Simulation summary

Ag3Ti4 [I4/mmm, tetragonal], (110) surface plane, 10.2 Å slab by BEEF-vdW -> work function φ 4.0 eV
C3Nb2Zr [Immm, orthorhombic], neutral nitrogen interstitial, 30-atom supercell, referenced to the pure elements by PET-MAD-S 1.6 (machine-learned potential) -> defect formation enthalpy ΔHf 2.8 eV